Computed values

Mn3Mo (space group Immm) was studied in TM, where its electronic DOS in a window of about ±0.2 eV centered on the Fermi energy equals 1.040 states/eV per atom, its ⟨v_F⟩ equals 2.897 10⁵ m/s, its spin polarization ratio near the Fermi energy equals 40.03 % and its maximum site-projected spin moment equals 1.772 μB.
Within BEEF-vdW, Cu2MgSiO4 (space group C2/m) is found to have a formation enthalpy of -1.9 eV/atom.
Ca2Ni3 (space group P-3m1) (same cell size and shape as Sr2Ni3) was studied in DFT (r2SCAN), where its frequency of the lowest Γ-point optical mode (negative values denote imaginary frequencies) equals 67.99 cm-1.
Within r²SCAN+rVV10, ordered Sr0.5Ca1.5P (space group R-3m) is found to have an electronic DOS in a window of about ±0.4 eV centered on the Fermi energy of 0.458 states/eV per atom and a mixing energy relative to Sr2P and Ca2P in the R-3m structure of 2.230 meV per atom.